Task: estimate the r2SCAN+rVV10 shifted to the HSE06 gap result for C2HO2Br3 in C2/c.
Answer: long-wavelength refractive index 1.79, electronic contribution to the dielectric constant 3.21, refractive index at 589 nm 1.83, long-wavelength Δn 0.112, birefringence at a wavelength of 589 nm 0.121 and Abbe number 32

Task: estimate the r2SCAN shifted to the HSE06 gap result for YAgS2 in P-421m.
Answer: long-wavelength refractive index 2.56, electronic contribution to the dielectric constant 6.56, refractive index at 589 nm 2.76, long-wavelength Δn 0.090, birefringence at a wavelength of 589 nm 0.094 and E_onset (direct absorption, α = 1/μm) 2.81 eV

Q: What does r2SCAN+rVV10 shifted to the HSE06 gap give for Te2 Tl1 Tm1 in R-3m?
A: The long-wavelength refractive index is 2.97, the electronic contribution to the dielectric constant is 8.80, the refractive index at 589 nm is 3.37, the long-wavelength Δn is 0.096, the birefringence at a wavelength of 589 nm is 0.103 and the E_onset (direct absorption, α = 1/μm) is 2.59 eV.

Q: What does r2SCAN shifted to the HSE06 gap give for Gd2Ge2O7 in Fd-3m?
A: The long-wavelength refractive index is 2.01, the electronic contribution to the dielectric constant is 4.03, the refractive index at 589 nm is 2.04, the Abbe number is 45, the E_onset (direct absorption, α = 1/μm) is 5.14 eV and the computed optical absorption onset relative to Eg is 0.43 eV.
In experiments on Gd2Ge2O7 (phase not stated), the refractive index is 1.922.

Q: What does r2SCAN+rVV10 shifted to the HSE06 gap give for Br5 Ce1 Li1 in C2/c?
A: The long-wavelength refractive index is 1.99, the electronic contribution to the dielectric constant is 3.98, the refractive index at 589 nm is 2.26, the long-wavelength Δn is 0.100, the birefringence at a wavelength of 589 nm is 0.118 and the E_onset (direct absorption, α = 1/μm) is 2.31 eV.

Task: estimate the r2SCAN+U shifted to the HSE06 gap result for Cd1 F6 Rb1 V1 in Imma.
Answer: long-wavelength refractive index 1.51, electronic contribution to the dielectric constant 2.27, refractive index at 589 nm 1.52, long-wavelength Δn 0.043, birefringence at a wavelength of 589 nm 0.045 and Abbe number 61

Q: What does r2SCAN shifted to the HSE06 gap give for Ga1 O3 P1 Se1 in P1?
A: The long-wavelength refractive index is 1.81, the electronic contribution to the dielectric constant is 3.29, the refractive index at 589 nm is 1.85, the long-wavelength Δn is 0.262, the birefringence at a wavelength of 589 nm is 0.291 and the Abbe number is 33.

Task: estimate the r2SCAN shifted to the HSE06 gap result for Ag1 In1 S4 Zr1 in Imma.
Answer: long-wavelength refractive index 2.80, electronic contribution to the dielectric constant 7.86, refractive index at 589 nm 3.29, long-wavelength Δn 0.123, birefringence at a wavelength of 589 nm 0.209 and E_onset (direct absorption, α = 1/μm) 1.62 eV

Q: What does r2SCAN+rVV10 shifted to the HSE06 gap give for Fr1 Lu1 Mn1 Se3 in Cmcm?
A: The long-wavelength refractive index is 2.29, the electronic contribution to the dielectric constant is 5.24, the refractive index at 589 nm is 2.42, the long-wavelength Δn is 0.162, the birefringence at a wavelength of 589 nm is 0.230 and the Abbe number is 12.

Task: estimate the r2SCAN+U shifted to the HSE06 gap result for Co1 K2 Np1 O6 in I4/mmm.
Answer: long-wavelength refractive index 2.29, electronic contribution to the dielectric constant 5.23, refractive index at 589 nm 2.50, long-wavelength Δn 0.436, birefringence at a wavelength of 589 nm 0.660 and E_onset (direct absorption, α = 1/μm) 2.86 eV

Q: What does r2SCAN shifted to the HSE06 gap give for N3 Sc2 Y1 in P-3m1?
A: The long-wavelength refractive index is 2.95, the electronic contribution to the dielectric constant is 8.69, the refractive index at 589 nm is 3.47, the long-wavelength Δn is 0.018, the birefringence at a wavelength of 589 nm is 0.019 and the E_onset (direct absorption, α = 1/μm) is 1.77 eV.

Q: What does r2SCAN+U shifted to the HSE06 gap give for Mg1 O24 V12 Zn6 in P1?
A: The long-wavelength refractive index is 2.31, the electronic contribution to the dielectric constant is 5.33, the refractive index at 589 nm is 1.93, the long-wavelength Δn is 0.206, the birefringence at a wavelength of 589 nm is 1.771 and the E_onset (direct absorption, α = 1/μm) is 1.70 eV.

Task: estimate the r2SCAN shifted to the HSE06 gap result for Ac1 Cl1 O4 Se1 in C2/m.
Answer: long-wavelength refractive index 1.73, electronic contribution to the dielectric constant 2.99, refractive index at 589 nm 1.75, long-wavelength Δn 0.085, birefringence at a wavelength of 589 nm 0.092 and Abbe number 48

Task: estimate the r2SCAN+rVV10 shifted to the HSE06 gap result for Li1 S1 Tl1 in P4/nmm.
Answer: long-wavelength refractive index 2.70, electronic contribution to the dielectric constant 7.31, refractive index at 589 nm 3.04, long-wavelength Δn 0.142, birefringence at a wavelength of 589 nm 0.126 and E_onset (direct absorption, α = 1/μm) 2.16 eV

Q: What does r2SCAN+rVV10 shifted to the HSE06 gap give for Br6 Cs2 Rb1 Tl3 in C2/m?
A: The long-wavelength refractive index is 1.86, the electronic contribution to the dielectric constant is 3.47, the refractive index at 589 nm is 1.92, the long-wavelength Δn is 0.019, the birefringence at a wavelength of 589 nm is 0.023 and the Abbe number is 22.

Task: estimate the r2SCAN shifted to the HSE06 gap result for Nb2 O8 Pu1 in C2/m.
Answer: long-wavelength refractive index 2.19, electronic contribution to the dielectric constant 4.80, refractive index at 589 nm 2.25, long-wavelength Δn 0.229, birefringence at a wavelength of 589 nm 0.234 and Abbe number 25

Q: What does r2SCAN+rVV10 shifted to the HSE06 gap give for ordered TlI0.5Br1.5 in Ibam?
A: The long-wavelength refractive index is 2.25, the electronic contribution to the dielectric constant is 5.07, the refractive index at 589 nm is 2.48, the long-wavelength Δn is 0.739, the birefringence at a wavelength of 589 nm is 1.083 and the E_onset (direct absorption, α = 1/μm) is 2.66 eV.

Q: What does r2SCAN+rVV10 shifted to the HSE06 gap give for Cd1 O6 Te2 Tl2 in C2/m?
A: The long-wavelength refractive index is 2.24, the electronic contribution to the dielectric constant is 5.00, the refractive index at 589 nm is 2.36, the long-wavelength Δn is 0.139, the birefringence at a wavelength of 589 nm is 0.174 and the E_onset (direct absorption, α = 1/μm) is 2.96 eV.

Q: What does r2SCAN+U shifted to the HSE06 gap give for K2 Ni1 O4 Pb1 in C2?
A: The long-wavelength refractive index is 2.05, the electronic contribution to the dielectric constant is 4.20, the refractive index at 589 nm is 2.30, the long-wavelength Δn is 0.201, the birefringence at a wavelength of 589 nm is 0.373 and the E_onset (direct absorption, α = 1/μm) is 1.92 eV.

Task: estimate the r2SCAN shifted to the HSE06 gap result for CsLiTiS3 in Cmcm.
Answer: long-wavelength refractive index 2.36, electronic contribution to the dielectric constant 5.56, refractive index at 589 nm 2.64, long-wavelength Δn 0.206, birefringence at a wavelength of 589 nm 0.402 and E_onset (direct absorption, α = 1/μm) 2.44 eV

Task: estimate the r2SCAN+U shifted to the HSE06 gap result for Mg1 O6 V1 Y2 in P21/c.
Answer: long-wavelength refractive index 2.06, electronic contribution to the dielectric constant 4.23, refractive index at 589 nm 2.11, long-wavelength Δn 0.059, birefringence at a wavelength of 589 nm 0.068 and Abbe number 27

Task: estimate the r2SCAN shifted to the HSE06 gap result for half-Heusler ZrIrAs.
Answer: long-wavelength refractive index 3.90, electronic contribution to the dielectric constant 15.2, refractive index at 589 nm 4.43, E_onset (direct absorption, α = 1/μm) 1.11 eV, computed optical absorption onset relative to Eg 0.05 eV and E_onset (direct absorption, α = 10/μm) 2.31 eV

Task: estimate the r2SCAN+rVV10 shifted to the HSE06 gap result for C13H15NO in P-1.
Answer: long-wavelength refractive index 1.75, electronic contribution to the dielectric constant 3.08, refractive index at 589 nm 1.80, long-wavelength Δn 0.345, birefringence at a wavelength of 589 nm 0.398 and Abbe number 24

Task: estimate the r2SCAN+U shifted to the HSE06 gap result for Fe1 O8 P2 Sr1 Zn1 in P-1.
Answer: long-wavelength refractive index 1.72, electronic contribution to the dielectric constant 2.97, refractive index at 589 nm 1.74, long-wavelength Δn 0.030, birefringence at a wavelength of 589 nm 0.031 and Abbe number 56